{"formula": "In2Ga", "sg": "I4/mmm", "case": "(001) surface, 6.3 Å film", "xc": "PBE", "work function [eV]": 4.05}
{"formula": "tetragonal Hf3Ge2 (100) surface", "sg": "P4/mbm, No. 127", "case": "10.6 Å film", "xc": "r2SCAN", "work function [eV]": 3.89}
{"formula": "AgCuAl2", "sg": "P4mm", "case": "(110) surface, 4.0 Å film", "xc": "PBEsol", "work function [eV]": 4.40}
{"formula": "hexagonal PtRu (11-20) surface", "sg": "P-6m2, No. 187", "case": "8.2 Å film", "xc": "r2SCAN", "work function [eV]": 4.99}
{"formula": "trigonal Sn2CuAu (10-10) surface", "sg": "P-3m1, No. 164", "case": "3.7 Å film", "xc": "PBE", "work function [eV]": 4.32}
{"formula": "CoSi", "case": "(001) film, about 9 Å thick", "xc": "r2SCAN", "work function [eV]": 4.58}
{"formula": "TaWS4", "case": "sheet", "xc": "PBE", "work function [eV]": 5.78}
{"formula": "hexagonal TiCs2PCl (11-20) surface", "sg": "P-6m2, No. 187", "case": "8.5 Å film", "xc": "PBEsol", "work function [eV]": 1.97}
{"formula": "HfNi2Si2", "sg": "I4/mmm", "case": "(100) surface, 5.6 Å film", "xc": "PBE", "work function [eV]": 4.58}
{"formula": "Pd2Rh", "case": "film with its surfaces parallel to the (0001) planes, about 14 Å thick ({111} on the underlying cubic axes), with Pt for the outermost Pd", "xc": "r2SCAN+rVV10", "remark": "doubtful", "work function [eV]": 5.41}
{"formula": "WC-type WN (11-20) surface", "case": "8.6 Å film", "experimental value": "WN (phase not stated): work function 5 eV (capacitor top electrode material)", "xc": "WC", "work function [eV]": 4.32}
{"formula": "VOCl", "case": "S incorporated on the Cl sublattice in a sheet, 12.5% S", "xc": "PBEsol", "work function [eV]": 5.22}
{"formula": "MoTe2", "case": "Bi substituting for Mo in a sheet, 25% Bi", "xc": "LDA", "remark": "doubtful", "work function [eV]": 4.80}
{"formula": "1T-TiSe2", "sg": "P-3m1", "case": "sheet, 1 layer", "xc": "optB86b-vdW", "work function [eV]": 5.45}
{"formula": "CsCl-type AlFe (110) surface", "case": "8.0 Å film", "xc": "PBEsol", "work function [eV]": 4.66}
{"formula": "BaHfSe6", "case": "sheet", "xc": "rVV10", "remark": "doubtful", "work function [eV]": 5.70}